Within DFT-PBEsol, Mg3Au4Mn (I4/mmm, no. 139) ((001) plane strained biaxially by +1.5%) is found to have a density of electronic states g(E) within roughly 0.2 eV on either side of the Fermi level of 0.350 states/eV per atom, a DOS spin polarization near EF of -16.12 %, a highest spin moment of any atom of 3.821 μ_B, a strain energy Es of 2.312 meV per atom and an average of the two in-plane principal stresses (tension taken as positive) of 1.228 GPa.
TaNiCo4 (F-43m) was studied in optB88-vdW, where its density of electronic states g(E) within roughly 0.2 eV on either side of the Fermi level equals 1.792 states/eV per atom, its DOS spin polarization near EF equals -65.77 % and its highest spin moment of any atom equals 0.944 μ_B.
Within DFT-PBEsol, V2PdAu (P4/mmm) is found to have a density of electronic states g(E) within roughly 0.2 eV on either side of the Fermi level of 1.053 states/eV per atom, a Fermi velocity averaged over the Fermi surface of 2.986 10⁵ m/s, an arithmetic mean of the Voigt and Reuss shear moduli of 99.11 GPa, a Young's modulus (Voigt–Reuss–Hill average) of 257.7 GPa, a C11 of 284.6 GPa and a C12 of 202.2 GPa.
Within rSCAN, Mo2WRu4Co (C2/m) (at 10 GPa) is found to have a density of electronic states g(E) within roughly 0.2 eV on either side of the Fermi level of 0.795 states/eV per atom.
Ga4AgNiPt2 (Pm, no. 6) was studied in DFT-PBEsol, where its density of electronic states g(E) within roughly 0.2 eV on either side of the Fermi level equals 0.328 states/eV per atom.
Within DFT-r2SCAN, CoCuAl2 (I4/mmm) (-1% uniaxial strain along [110]) is found to have a density of electronic states g(E) within roughly 0.2 eV on either side of the Fermi level of 0.465 states/eV per atom, a strain energy Es of 0.589 meV per atom and a uniaxial stress (tension positive) of -1.396 GPa.
Within DFT-r2SCAN, Tl2Fe5Cr (I4/mmm, no. 139) (remark: doubtful) is found to have a density of electronic states g(E) within roughly 0.2 eV on either side of the Fermi level of 0.676 states/eV per atom, a DOS spin polarization near EF of -47.26 %, a C11 of 181.6 GPa, a C12 of 25.25 GPa, a C13 of 73.38 GPa and a C33 of 122.3 GPa.
1T-vanadium ditelluride (P-3m1, no. 164) (uniaxial ε_[0001] = +1%, ε⊥ = 0) was studied in TM, where its density of electronic states g(E) within roughly 0.2 eV on either side of the Fermi level equals 0.754 states/eV per atom, its Fermi velocity averaged over the Fermi surface equals 2.259 10⁵ m/s, its DOS spin polarization near EF equals 53.11 % and its highest spin moment of any atom equals 1.199 μ_B.
beta-titanium was studied in DFT-PBEsol, where its density of electronic states g(E) within roughly 0.2 eV on either side of the Fermi level equals 2.160 states/eV per atom and its Fermi velocity averaged over the Fermi surface equals 3.110 10⁵ m/s.
Pt4Ru5 (I4/mmm, no. 139) (uniaxially strained by +3% along [110]) was studied in DFT (LDA), where its density of electronic states g(E) within roughly 0.2 eV on either side of the Fermi level equals 0.912 states/eV per atom.
GeSiC2 (Pmm2) was studied in DFT-PBEsol, where its density of electronic states g(E) within roughly 0.2 eV on either side of the Fermi level equals 0.266 states/eV per atom and its Fermi velocity averaged over the Fermi surface equals 7.609 10⁵ m/s.
Within HSE06+D3(BJ), NbTi2S3Te3 (P3m1, no. 156) (remark: doubtful) is found to have a density of electronic states g(E) within roughly 0.2 eV on either side of the Fermi level of 0.387 states/eV per atom.
Experiment gives unstrained GaMnCo2 (L21, Fm-3m) an ordered moment of 3 μB (for Mn). Within MGGAC, Heusler GaMnCo2 (Fm-3m, no. 225) (uniaxially strained by -2.4% along [110]) is found to have a density of electronic states g(E) within roughly 0.2 eV on either side of the Fermi level of 0.653 states/eV per atom, a Fermi velocity averaged over the Fermi surface of 2.318 10⁵ m/s, a DOS spin polarization near EF of 15.03 % and a highest spin moment of any atom of 3.106 μ_B.
CuSrSe2 (Cmcm, no. 63) (under biaxial strain of +2.4% in the (001) plane, other dimensions fixed) was studied in DFT-PBEsol, where its density of electronic states g(E) within roughly 0.2 eV on either side of the Fermi level equals 0.144 states/eV per atom, its strain energy Es equals 8.444 meV per atom and its average of the two in-plane principal stresses (tension taken as positive) equals 2.161 GPa.
Si3Cr2C2N3 (R3m, no. 160) (under 16 GPa pressure) was studied in DFT-PBEsol, where its density of electronic states g(E) within roughly 0.2 eV on either side of the Fermi level equals 0.412 states/eV per atom, its DOS spin polarization near EF equals -2.57 % and its highest spin moment of any atom equals 0.203 μ_B.
Within DFT-PBEsol, V5Ir (Cmmm) (at 6 GPa) is found to have a density of electronic states g(E) within roughly 0.2 eV on either side of the Fermi level of 0.752 states/eV per atom.
Experimentally, UAs (NaCl type, Fm-3m) has an ordered moment of 1.9 μB (for U, type f1 magnetic phase, neutron diffraction). uranium arsenide (P6_3/mmc, no. 194) (initial structure: wurtzite) was studied in r2SCAN+SOC, where its density of electronic states g(E) within roughly 0.2 eV on either side of the Fermi level equals 0.504 states/eV per atom, its highest spin moment of any atom equals 2.547 μ_B and its maximum absolute m_orb over all atomic sites equals 1.116 μ_B.
Pd2S3 (R-3m, no. 166) was studied in r2SCAN+rVV10, where its density of electronic states g(E) within roughly 0.2 eV on either side of the Fermi level equals 0.288 states/eV per atom.
CrRb3S4 (I-43m, no. 217) was studied in DFT-PBEsol, where its density of electronic states g(E) within roughly 0.2 eV on either side of the Fermi level equals 0.531 states/eV per atom, its DOS spin polarization near EF equals 99.92 % and its highest spin moment of any atom equals 0.977 μ_B.
GaNi6Mn (P-6m2, no. 187) was studied in r2SCAN+rVV10, where its density of electronic states g(E) within roughly 0.2 eV on either side of the Fermi level equals 0.729 states/eV per atom, its DOS spin polarization near EF equals -47.89 % and its highest spin moment of any atom equals 3.660 μ_B.
Within DFT-PBEsol, VTa7 (Pmmm, no. 47) ((100) plane strained biaxially by -0.8%) is found to have a density of electronic states g(E) within roughly 0.2 eV on either side of the Fermi level of 1.402 states/eV per atom, a strain energy Es of 1.566 meV per atom and an average of the two in-plane principal stresses (tension taken as positive) of -1.959 GPa.
VGe2 (I4/mmm) was studied in WC, where its density of electronic states g(E) within roughly 0.2 eV on either side of the Fermi level equals 0.432 states/eV per atom and its Fermi velocity averaged over the Fermi surface equals 4.801 10⁵ m/s.
Y2ZrO3 (P-3m1) was studied in AM05, where its density of electronic states g(E) within roughly 0.2 eV on either side of the Fermi level equals 0.402 states/eV per atom.
GdO2 (P4_2/mnm, no. 136) was studied in DFT-PBEsol, where its density of electronic states g(E) within roughly 0.2 eV on either side of the Fermi level equals 0.842 states/eV per atom, its DOS spin polarization near EF equals 99.92 %, its highest spin moment of any atom equals 6.624 μ_B and its energy per atom referenced to the C2/m structure equals 374.2 meV per atom.